| crystal | space group | system | functional | remark | result | expt. |
|---|---|---|---|---|---|---|
| TaAs2 | - | film with its surfaces parallel to the (101) planes, ~10 Å thick, outermost As replaced by Si | GGA-PBEsol | - | density of states N(E) averaged over approximately EF ± 0.2 eV 0.420 states/eV per atom | - |
| CaCr2O6 | C2/m | - | mBEEF | - | directional harmonic mean hole mass ⟨1/mh*⟩⁻¹ 1.546 m_e; maximum atom-resolved spin moment 1.123 μB | - |
| MnIr2Al4 | - | (0001) film, about 13 Å thick (on the ordered crystal's own axes), with Sn for the outermost Al | r2SCAN meta-GGA | - | density of states N(E) averaged over approximately EF ± 0.2 eV 0.471 states/eV per atom; spin polarization near the Fermi level -17.16 %; maximum atom-resolved spin moment 3.578 μB | - |
| PtNi8 | I4/mmm | - | r2SCAN meta-GGA | - | lattice parameter a 7.522 Å; unit-cell parameter c 3.546 Å; density 11.00 g cm⁻³; average distance from each atom to its closest neighbor 2.447 Å; minimum interatomic distance 2.435 Å | - |
| Sc2V2Ge2N | I4/mmm | neutral Sc vacancy, 35-atom simulation cell, with respect to the elemental phases | r2SCAN meta-GGA | - | formation energy 3.06 eV | - |
| VNCl4 | P-1 | neutral N vacancy, 36-atom cell | r2SCAN+D3(BJ) | - | computed largest spacing between adjacent energy levels near the Fermi level 0.768 eV; computed energy gap between occupied and unoccupied states 0.768 eV | - |
| Co2Ge | Pnma | (100) surface, 9.9 Å film | HISS | doubtful: it includes the strain energy of another functional's geometry | surface energy γ 0.43 J m⁻² | - |
| WCr | Imma | (001) surface, 17.0 Å film | BLYP | - | computed E_gap 0.00 eV | - |
| GeSi7 | Pmm2 | Ga substituting for Si (site 2 of 5), 1 in 28 | r2SCAN meta-GGA | - | lattice parameter a 6.399 Å; lattice parameter b 7.672 Å; unit-cell parameter c 6.685 Å; ⟨dNN⟩ (dopant site, 4-fold coordination) 2.389 Å; lattice volume change on a per-atom basis 0.340 % | - |
| Tl2CdGeS4 | I-42m | - | PET-MAD-S 1.6 (machine-learned potential) | - | G_Hill 11.65 GPa; Hill Young's modulus EH 30.99 GPa; elastic stiffness constant C11 48.71 GPa; elastic stiffness constant C12 15.49 GPa; elastic stiffness constant C13 16.58 GPa; elastic stiffness constant C33 89.85 GPa | - |
| TiTaMoAl | P4mm | - | HSE06 hybrid DFT | - | density of states N(E) averaged over approximately EF ± 0.4 eV 0.381 states/eV per atom | - |
| Hf8AgAu7In8 | Fmm2 | close pair | PBE0 | doubtful: it includes the strain energy of another functional's geometry | defect pairing energy (negative when pairing is favourable) -0.001 eV | - |
| Co2NiCu2 | R-3m | - | GGA-PBEsol | without LO-TO splitting | highest Γ-point phonon frequency 287 1/cm | - |
| L12 Pd3Fe | - | - | DFT-LDA | - | density of states N(E) averaged over approximately EF ± 0.4 eV 1.151 states/eV per atom; spin polarization near the Fermi level -52.94 %; maximum atom-resolved spin moment 3.135 μB | ordered moment = 2.7 μB (Cu3Au type, for Fe) |
| SrGe2As2 | R-3m | - | r2SCAN+rVV10 | - | lattice parameter a 4.004 Å; unit-cell parameter c 25.58 Å; density 5.367 g cm⁻³; average distance from each atom to its closest neighbor 2.708 Å; mean interlayer spacing ⟨d⟩ 8.528 Å | - |
| NaAlSe2(010) surface | C2/c | film thickness 8.8 Å | HSEsol | - | electron affinity χ 2.85 eV | - |